First-principles data

Crystal, System, Method, Remark, Lower limit of log10 of the uptake rate on oxidised TiN over that on SiO2 (250 °C), Upper limit of log10 of the uptake rate on oxidised TiN over that on SiO2 (250 °C)
"TiN(111) with a monolayer of O occupying the next N sites and an H:O ratio of 1:3 in that layer, versus amorphous SiO2 with 4.1 OH per nm²", "initial uptake of tricarbonyl(trimethylenemethane)ruthenium after the inhibitor (dimethylamino)trimethylsilane (100 Pa; a layer with a one-molecule gap in each cell wherever it stays), precursor at 10 Pa", transition-state theory on optB88-vdW//r2SCAN+rVV10 (no better than guessing on published processes), "r2SCAN+rVV10 missed its lab check on sticking probabilities; first steps on ideal surfaces, not a film's selectivity; one patch of a glass that a learned potential made; the limits are for a further step that takes 1 s or no time; the reference surface relaxed to a lower form; the slab has a lower form; this approach missed its lab check on selectivity; uptake on SiO2 is rough; uptake on oxidised TiN is rough", 2.5, 4.6